Computed values

Calculations on GaAlBP$_3$ in P3m1, #156 with PBE (remark: doubtful) yield a m$_e$* of 0.24 m_e.